Calculated properties

Compound	Space group	System	measured	Functional	Remark	Result
CoNi₂Sn₆	No. 139	-	-	SevenNet-0 (machine-learned potential)	-	formation energy -0.16 eV per atom
Co₂NiAg	No. 25	-	-	MACE-MPA-0 (machine-learned potential)	-	shear modulus (Hill average) 53.46 GPa; Young's modulus (Hill average) 143.1 GPa; Poisson's ratio (Hill average) 0.338; longitudinal speed of sound in a polycrystal 4.873 km/s; transverse speed of sound in a polycrystal 2.409 km/s; elastic Debye temperature 344.0 K
CdPbSe₂	No. 99	at 1 gigapascals	-	r2SCAN+rVV10	-	density of states within about 0.2 eV of the Fermi level 0.117 states/eV per atom
W3MoSe8	Imm2	-	-	PBE+D3(BJ)	-	lattice constant a 3.280 Å; lattice constant b 25.54 Å; lattice constant c 5.682 Å; density 8.924 g/cm³; mean distance to the nearest neighbour 2.533 Å; shortest distance from Se to its first shell of neighbours 2.530 Å
CoPtSi₂	No. 4	-	-	PET-OMat-S (machine-learned potential)	-	formation energy -0.44 eV per atom
zinc-blende Si₀.₅Ge₀.₅	-	-	-	DFT-PBE	-	calculated smallest direct gap 1.306 eV
chalcopyrite MgSnAs₂	No. 122	-	-	DFT-r2SCAN	-	volume 27.6 Å³ per atom
Fe₃CoNi₈	No. 47	-1.2% equibiaxial strain in (001)	-	DFT-PBEsol	-	longest distance from Co to its first shell of neighbours 2.468 Å; strain normal to the (001) plane 1.376 %
InNiBr₃	No. 62	-	-	DFT (LDA)	-	largest spin moment on one atom 1.246 μB
CuZn₂InSe₄	No. 121	at 1 gigapascals	-	DFT-PBE	-	lattice constant a 5.768 Å; lattice constant c 11.56 Å; density 5.395 g/cm³; mean distance to the nearest neighbour 2.461 Å; shortest distance from Se to its first shell of neighbours 2.420 Å; longest distance from Se to its first shell of neighbours 2.625 Å
Bi₃SbS₆	No. 160	-	-	PET-MAD-S 1.6+D3(BJ) (machine-learned potential)	-	lowest optical phonon at the zone centre (negative if imaginary) 19.64 cm⁻¹
BaMoP₂O₈	No. 164	-	-	DFT-r2SCAN	-	calculated band gap 0.00 eV
Sn₅SbAs₆	No. 8	-	-	DFT-PBE	-	volume 26.2 Å³ per atom
Ta₃Se₄S₂	-	freestanding sheet	-	DFT-PBEsol	-	work function 4.87 eV
CdSn3S4	R-3m	+1.5% uniaxial strain along [0001]	-	PET-MAD-S 1.6 (machine-learned potential)	-	energy relative to the unstrained cell 0.947 meV/atom; uniaxial stress, positive in tension 0.846 GPa
In3ScAl2N6	P31m	-	-	DFT (LDA)	-	calculated smallest direct gap 1.482 eV
Hf₂TiSiO₈	No. 119	under uniaxial strain of +1.2% in the [110] direction	-	DFT-PBEsol	doubtful	shortest distance from Hf to its first shell of neighbours 2.067 Å
CoNi₂Cu₃	No. 47	-	-	DFT-PBE	-	volume 11.4 Å³ per atom
Na3As-type Na₃Sb	-	at 1 gigapascals	Na3Sb (hexagonal, Na3As type, P63/mmc): band gap 1.1 eV (n-type)	GW (G0W0 from PBE)	-	calculated smallest direct gap 1.065 eV
Sr₂ScNbO₆	No. 87	under uniaxial strain of +3% in the [100] direction	-	WC	-	calculated band gap 2.81 eV
ordered Ta₀.₆Nb₀.₄C	No. 166	-	-	LAK	-	calculated band gap 0.00 eV
NiAl2	Fm-3m	on the lattice of AuAl2	-	DFT-PBEsol	-	density of states within about 0.2 eV of the Fermi level 0.497 states/eV per atom; mean Fermi velocity 8.323 10⁵ m/s; shear modulus (Hill average) 36.57 GPa; Young's modulus (Hill average) 86.78 GPa; elastic constant C11 93.59 GPa; elastic constant C12 22.39 GPa
Hf₂ZrNbO₈	No. 38	+1.5% [001]/[010] shear strain	-	vdW-DF-cx	doubtful	density of states within about 0.4 eV of the Fermi level 0.305 states/eV per atom
ordered W₀.₅Mo₀.₅S₀.₅Se₁.₅	No. 156	+1.6% [11-20] uniaxial strain, lateral dimensions fixed	-	GFN1-xTB (tight binding)	-	calculated smallest direct gap 0.918 eV
ordered AlP₀.₅As₀.₅	No. 160	under uniaxial strain of +1.5% in the [0001] direction	-	DFT-PBE	-	volume 22.4 Å³ per atom
NiIn2S4	Fd-3m	-	-	DFT-PBEsol	-	volume 19.9 Å³ per atom
trigonal K₁.₅Na₀.₅CrO₄	-	at 6 gigapascals	-	PET-OMAD-S (machine-learned potential)	-	lowest optical phonon at the zone centre (negative if imaginary) 47.15 cm⁻¹
ordered PbZr₀.₅Ti₀.₅O₃	No. 38	at 15 gigapascals	-	DFT-PBEsol	-	volume 12.2 Å³ per atom
ZnGeN₂	No. 166	-	-	PET-OMat-S (machine-learned potential)	-	lowest optical phonon at the zone centre (negative if imaginary) 87.17 cm⁻¹
MgMn	No. 221	-	-	LAK	-	magnetic moment 0.00 μB per atom
Nd₂FeScO₆	No. 123	lattice parameters set to La₂FeScO₆ values	-	DFT-r2SCAN	-	calculated band gap 0.00 eV
TiWN	No. 8	-	-	DFT (LDA)	-	formation energy -1.17 eV per atom